Calculated properties

## gas-phase dissociation GeMeCl3 → GeCl3 + CH3
CCSD(T)//ωB97X-D3(BJ) results
remark: not checked against measurements
D_0: 3.43 eV

## the gas-phase dissociation AlMe(NHtBu) → Al(NHtBu) + CH3
PBE0-D3(BJ)//ωB97X-D3(BJ) results
remark: not checked against measurements
D_0: 1.76 eV

## the gas-phase dissociation RhCp(SMe2) → Rh(SMe2) + Cp
B2GP-PLYP-D3(BJ)//ωB97X-D3(BJ) results
remark: not checked against measurements; a ground state's spin is unsure
D_0: 3.22 eV

## homolytic cleavage of the Zr–F bond in gaseous ZrF
CCSD(T)//ωB97X-D3(BJ) results
remark: not checked against measurements; a ground state's spin is unsure; an atom's spin-orbit lowering may be too small
D_0: 6.43 eV

## loss of CO from Cr(CO)₄ to give Cr(CO)₃ in the gas phase
r2SCAN-D4//ωB97X-D3(BJ) results
remark: not checked against measurements; the double hybrid and the other functionals disagree; a ground state's spin is unsure
D_0: 1.97 eV

## gas-phase dissociation SiCl2(SMe) → SiCl2 + SMe
ωB97M-V//ωB97X-D3(BJ) results
remark: not checked against measurements
D_0: 1.76 eV

## gas-phase dissociation Hf(NH2)2(NMe2) → Hf(NH2)2 + NMe2
r2SCAN-D4//ωB97X-D3(BJ) results
remark: not checked against measurements; the spin-orbit correction may lower a closed shell slightly too much
D_0: 4.11 eV

## gas-phase dissociation ZnHPh → ZnH + Ph
ωB97M-V//ωB97X-D3(BJ) results
remark: not checked against measurements
D_0: 3.53 eV

## the gas-phase dissociation NiCpH → NiH + Cp
r2SCAN-D4//ωB97X-D3(BJ) results
remark: not checked against measurements
D_0: 3.09 eV

## gas-phase dissociation OsMe → Os + CH3
PBE0-D3(BJ)//ωB97X-D3(BJ) results
remark: not checked against measurements
D_0: 2.62 eV

## cleavage of the CHClBr–I bond in gas-phase CHClBrI
B2GP-PLYP-D3(BJ)//ωB97X-D3(BJ) results
remark: not checked against measurements
D_0: 1.88 eV

## gas-phase dissociation Ga(OMe) → Ga + OCH3
PBE0-D3(BJ)//ωB97X-D3(BJ) results
remark: not checked against measurements
D_0: 3.90 eV

## the gas-phase dissociation HfCpF → HfCp + F
ωB97M-V//ωB97X-D3(BJ) results
remark: not checked against measurements; spin-contaminated
D_0: 6.93 eV

## the gas-phase dissociation GaMe2(SiCl3) → GaMe(SiCl3) + CH3
PBE0-D3(BJ)//ωB97X-D3(BJ) results
remark: not checked against measurements
D_0: 3.07 eV

## gas-phase dissociation Ga(OiPr) → Ga + OiPr
CCSD(T)//ωB97X-D3(BJ) results
remark: not checked against measurements
D_0: 4.24 eV

## loss of SiH₃O from AlH₂(OSiH₃) to give AlH₂ in the gas phase
CCSD(T)//ωB97X-D3(BJ) results
remark: not checked against measurements
D_0: 5.92 eV